| Compound | Space group | Case | Functional | Ionization energy [eV] | experimental value |
|---|---|---|---|---|---|
| K3P | P63/mmc | (0001) surface, 15.2 Å film | GGA-PBE | 2.10 | - |
| trigonal Zn2CaSb2 | P-3m1 | (11-20) facet, 6.6 Å film | DFT-LDA | 4.19 | - |
| monoclinic ordered Ga0.5Al0.5N | Cm | (010) facet, 6.3 Å film | GGA-PBE | 5.85 | - |
| InGaAlN3 | P21 | (001) surface, 4.9 Å film | DFT-LDA | 6.07 | - |
| 1T-hafnium disulphide | - | two-dimensional structure, 1 layer | DFT-LDA | 6.52 | - |
| t-zirconium oxide | - | (100) facet, 7.2 Å film | PW91 | 5.79 | - |
| hexagonal-diamond Ge | P63/mmc | (11-20) surface, 6.0 Å film, hydrogen-capped | PBEsol+D3(BJ) | 4.86 | - |
| orthorhombic tridymite (silicon dioxide) | C222_1 | (110) facet, 4.4 Å film | PBE+D3 | 8.35 | SiO2 (amorphous): ionisation energy = 9.4 eV |